Computed values

amorphous InGaZnO4 of low density (5.53 g/cm³), Zn atom (bonded to 4 O at 1.88 to 2.05 Å), defect-free, quenched sample 8 / LAK on r²SCAN geometries (remark: such values missed their lab check; a learned potential made the glass) / ⁶⁷Zn quadrupolar coupling constant C_Q: 23.2 MHz
amorphous In-Ga-Zn oxide (In:Ga:Zn = 1:1:2), Zn atom (bonded to 4 O at 1.94 to 2.03 Å), defect-free, quenched sample 5 / r²SCAN with semicore states (remark: such values missed their lab check; a learned potential made the glass) / ⁶⁷Zn quadrupolar coupling constant C_Q: -21.5 MHz
amorphous In-Zn oxide (In:Zn = 1:3), Zn atom (bonded to 4 O; 2.77 Å from the defect) at an O vacancy holding two H (charge 0; as two H on metals; the missing O was bonded to 2 In and 2 Zn; nearest metals Zn at 1.9 Å, Zn at 2.3 Å, In at 2.4 Å, In at 2.6 Å and Zn at 2.7 Å) / HSE06 on r²SCAN geometries (remark: such values missed their lab check; a learned potential made the glass; includes a lasting rearrangement of the glass) / ⁶⁷Zn quadrupolar coupling constant C_Q: 21.1 MHz
non-crystalline In–Ga–Zn oxide with [In]:[Ga]:[Zn] = 4:2:3, Zn atom (bonded to 4 O; 3.19 Å from the defect) at interstitial H (charge -1; as a hydroxyl; nearest metals Zn at 2.3 Å, Zn at 2.5 Å, Zn at 2.7 Å, In at 2.7 Å and In at 2.8 Å) / HSE06 on r²SCAN geometries (remark: such values missed their lab check; a learned potential made the glass; it may ionize in a larger cell; metals trap two of the electrons, and in HSE06 such forms are almost never as stable as charge +1) / ⁶⁷Zn quadrupolar coupling constant C_Q: 22.7 MHz
non-crystalline In–Ga–Zn oxide with [In]:[Ga]:[Zn] = 3:1:2, Zn atom (bonded to 4 O; 2.56 Å from the defect) at interstitial H (charge -1; as H on metal; nearest metals Zn at 1.8 Å, In at 1.8 Å, Ga at 2.3 Å, Zn at 2.6 Å and In at 3.5 Å) / r2SCAN meta-GGA (remark: such values missed their lab check; a learned potential made the glass; usually not the lowest form at this charge) / ⁶⁷Zn quadrupolar coupling constant C_Q: 21.2 MHz / ηQ: 0.55
amorphous In-Ga-Zn oxide (In:Ga:Zn = 1:1:4), Zn atom (bonded to 4 O at 1.92 to 2.08 Å), defect-free, quenched sample 1 / r²SCAN with semicore states (remark: such values missed their lab check; a learned potential made the glass) / ⁶⁷Zn quadrupolar coupling constant C_Q: 27.9 MHz